First-principles data

| formula | case | method | remark | result |
|---|---|---|---|---|
| SiO$_2$(10$\bar{1}$0) (α-quartz) hydroxylated with 7.6 vicinal silanols per nm² | surface O atom (bonded to H and Si, and to Al of the adsorbate; donating an H bond to O; 0.1 Å below the adsorbate-free surface's top heavy atom) beside intact adsorbed AlCl3, θ = 0.76 nm⁻² | r2SCAN ΔSCF on r2SCAN+rVV10 geometries | its lab check passed, but had no case like this | E$_B$(O 1s) (adsorbate-free surface E$_{vac}$ = 0, calibrated to one experimental line) 539.44 eV; E$_B$(O 1s) − E$_B$(substrate O 1s) 1.32 eV; initial-state component of the O 1s binding energy shift with respect to the substrate line 1.21 eV; O 1s core-level shift from the substrate line (final-state part only) 0.11 eV |
| 4H-SiC | beryllium–hydrogen defect pair (Be$_{\mathrm{Si}}$–H$_{\mathrm{i}}$), 4H polytype, charge 0, spin 1/2, on the quasi-cubic site of Si, about C1 symmetry, nucleus: Be with 1 H at 1.65 Å and 3 C at 1.74 to 1.93 Å, part of the defect, 1.93 Å from the atom with the most spin | hybrid DFT (HSE06) | - | PAW-sphere p spin population of the atom 0.036 electrons |
| slab model of the orthorhombic Pca21 Hf$_{0.5}$Zr$_{0.5}$O$_2$ (101) surface (free-standing, 8 cation layers) | c-axis polarization, plane-by-plane Hf/Zr alternation, top and bottom each with 3 NH in place of O per 37 Å² cell | one-shot HSE06 on r2SCAN+rVV10 orbitals and geometries | not checked against measurements; includes the effect of the field from its faces' net charge; it may have no barrier to the lower form; only metastable | area-normalized excess energy ΔE/2A (average of both faces, relative to the crystal and free NH$_3$ and H$_2$O at 0 K) 2.930 J/m² |
| wurtzite AlN | germanium–germanium defect pair (Ge$_{\mathrm{Al}}$–Ge$_{\mathrm{Al}}$), most stable configuration of each charge state | DD-r2SCAN | the pair may not be bound; not checked against measurements | relaxation volume in charge state +2 with the Fermi level at the valence band maximum 1.4 Å^3; ΔV$_{rel}$ (q = +2, E$_F$ = E$_C$) 15.5 Å^3; dΔE_f/dε for (001) in-plane biaxial strain (positive in tension), q = +2, ε$_F$ = 0 at the VBM 197 meV/%; slope of defect formation energy vs. tensile strain, uniaxial stress along [100], charge +2, Fermi level at the valence band edge 70 meV/% |
| H at an interstitial site in amorphous In-Sn oxide (In:Sn = 5:1 at. ratio) | - | HISS | a learned potential made the glass; not checked against measurements; some of its traps are shallow in r2SCAN, and may ionise in a larger cell | standard deviation over sites of the energy difference ΔE (hydroxyl adjacent to two trapped electrons minus hydride) at charge -1 0.51 eV |
| amorphous In-Ga oxide (In:Ga = 3:1) | O atom (bonded to 3 In; 3.81 Å from the defect) at an O vacancy holding one H (charge +1; as H on metal; the missing O was bonded to 4 In; nearest metals In at 2.0 Å, In at 2.2 Å, In at 2.4 Å, In at 2.6 Å and In at 3.3 Å) | DFT (r2SCAN) | not checked against measurements; a learned potential made the glass; without the cell's charged background, about 0.2 eV higher per unit of positive charge; with the core hole its sign may differ | O 1s binding energy shift without final-state effects, relative to the O average in the defect-free film -0.18 eV; O 1s binding energy shift without final-state effects, relative to the same atom in the absence of the defect 0.00 eV |
| amorphous In$_2$O$_3$ | O atom (bonded to 4 In; 3.31 Å from the defect) at interstitial H (charge -1; as a hydroxyl; nearest metals In at 2.5 Å, In at 2.6 Å, In at 2.6 Å, In at 2.7 Å and In at 3.0 Å) | DFT (r2SCAN) | not checked against measurements; a learned potential made the glass; it may ionize in a larger cell; metals trap two of the electrons, and in HSE06 such forms are almost never as stable as charge +1; includes a lasting rearrangement of the glass; without the cell's charged background, about 0.2 eV higher per unit of positive charge; with the core hole its sign may differ | O 1s binding energy shift without final-state effects, relative to the O average in the defect-free film 0.24 eV; O 1s binding energy shift without final-state effects, relative to the same atom in the absence of the defect -0.10 eV |
| NH-terminated TiN(111) (1 ML of NH on the sites of the next N layer) | C atom (in C2H6Al; bonded to 3 H and Al; one of 2 alike) of the adsorbed product of the step N-H* + AlMe3 → N-AlMe2* + CH4, θ = 1.08 nm⁻² | r2SCAN on r2SCAN+rVV10 geometries | an idealized termination; the product may have lower forms; the hole is probably overscreened in this small cell | C Bader charge (core-hole state, incl. hole charge) -1.34 e; screening electrons gained by the adsorbate with the core hole (Bader count, which overstates charge transfer) 0.27 |